| crystal | symmetry | case | theory | remark | result |
|---|---|---|---|---|---|
| Nb3PdS6 | R-3, no. 148 | - | DFT-PBEsol | - | density of states within about 0.2 eV of the Fermi level 0.688 states/eV per atom; shear modulus (Hill average) 38.08 GPa; Young's modulus (Hill average) 99.18 GPa; elastic constant C11 163.7 GPa; elastic constant C12 61.39 GPa; elastic constant C13 50.84 GPa |
| Y3Au5 | P-62m | (10-10) surface, 12.6 Å film | r2SCAN+SOC | - | density of states within about 0.2 eV of the Fermi level 0.664 states/eV per atom |
| CaPt2GaSi | P4/nmm | (100) surface, 6.2 Å film | r2SCAN+D3(BJ)-ATM | - | density of states within about 0.2 eV of the Fermi level 0.398 states/eV per atom |
| (100) LaCuIrGe2 surface | I-4m2, no. 119 | d_slab = 8.3 Å | DFT-PBEsol | - | density of states within about 0.2 eV of the Fermi level 0.608 states/eV per atom |
| Ta2Se | P4/nmm, no. 129 | isolated sheet, 2L | r2SCAN+D3(BJ) | - | density of states within about 0.2 eV of the Fermi level 0.631 states/eV per atom |
| TaNbW2 | P4/mmm | (110) surface, 6.8 Å film | r2SCAN+SOC | - | density of states within about 0.2 eV of the Fermi level 0.910 states/eV per atom |
| (001) HfNi4P2 surface | P4_2/mnm, no. 136 | d_slab = 5.3 Å | DFT (r2SCAN) | - | density of states within about 0.2 eV of the Fermi level 0.843 states/eV per atom |
| Fe4Ni | R-3m | (0001) surface, 10.0 Å film | r2SCAN+rVV10 | - | density of states within about 0.2 eV of the Fermi level 1.144 states/eV per atom; spin polarisation near the Fermi level -74.46 %; largest spin moment on one atom 3.022 μB |
| (110) Zr3Mn2Zn surface | P4/mmm, no. 123 | d_slab = 4.5 Å | DFT (r2SCAN) | - | density of states within about 0.2 eV of the Fermi level 0.835 states/eV per atom; spin polarisation near the Fermi level -35.99 %; largest spin moment on one atom 2.935 μB |
| (010) Zr2Ta3Si4 surface | P2_1/c, no. 14 | d_slab = 6.8 Å | DFT (r2SCAN) | - | density of states within about 0.2 eV of the Fermi level 0.628 states/eV per atom |
| PtNiGe2 | P21/m | (010) surface, 9.0 Å film | hybrid DFT (HSE06) | - | density of states within about 0.2 eV of the Fermi level 0.329 states/eV per atom |
| (11-20) BaPd2Ga surface | R-3m, no. 166 | d_slab = 6.6 Å | r2SCAN+SOC | - | density of states within about 0.2 eV of the Fermi level 0.452 states/eV per atom |
| (110) MgYCu2 surface | Fm-3m, no. 225 | d_slab = 9.3 Å | DFT-PBEsol | - | density of states within about 0.2 eV of the Fermi level 0.797 states/eV per atom |
| (110) Heusler TmPd2Sn surface | - | d_slab = 4.7 Å | PBEsol+SOC | - | density of states within about 0.2 eV of the Fermi level 2.694 states/eV per atom; largest spin moment on one atom 1.113 μB; largest orbital moment on one atom, in size 2.110 μB |
| YbHg2 | P6/mmm | - | DFT (LDA) | - | density of states within about 0.2 eV of the Fermi level 0.466 states/eV per atom; mean Fermi velocity 5.802 10⁵ m/s |
| (10-10) Ca2Pd3Sb surface | P6_3/mmc, no. 194 | d_slab = 14.5 Å | HSE12s | - | density of states within about 0.2 eV of the Fermi level 0.402 states/eV per atom |
| (110) K2NaZnF6 surface | Fm-3m, no. 225 | d_slab = 8.8 Å | DFT-PBEsol | - | density of states within about 0.2 eV of the Fermi level 0.791 states/eV per atom |
| CrGe | - | thin (10-10)-oriented layer, around 12 angstroms thick, outermost germanium swapped out for tin | DFT (r2SCAN) | doubtful | density of states within about 0.2 eV of the Fermi level 0.679 states/eV per atom; spin polarisation near the Fermi level 14.05 %; largest spin moment on one atom 2.401 μB |
| (100) NiAgCu2 surface | I4/mmm, no. 139 | d_slab = 3.7 Å | WC | - | density of states within about 0.2 eV of the Fermi level 0.587 states/eV per atom |
| (11-20) PtNi2Si4 surface | R-3m, no. 166 | d_slab = 9.2 Å | DFT-PBEsol | doubtful | density of states within about 0.2 eV of the Fermi level 0.281 states/eV per atom |
| (11-20) Zr2AlN surface | R-3m, no. 166 | d_slab = 6.4 Å | DFT (r2SCAN) | - | density of states within about 0.2 eV of the Fermi level 0.546 states/eV per atom |
| AuCu2SiS4 | I-42m, no. 121 | - | r2SCAN-L | - | density of states within about 0.2 eV of the Fermi level 0.690 states/eV per atom |
| (110) MnFe2Ga surface | Fm-3m, no. 225 | d_slab = 6.0 Å | DFT (r2SCAN) | not the ground state | density of states within about 0.2 eV of the Fermi level 0.742 states/eV per atom; spin polarisation near the Fermi level -33.65 %; largest spin moment on one atom 3.170 μB |
| PtNi2CuAl4 | P4mm | - | hybrid DFT (HSE06) | - | density of states within about 0.2 eV of the Fermi level 0.247 states/eV per atom |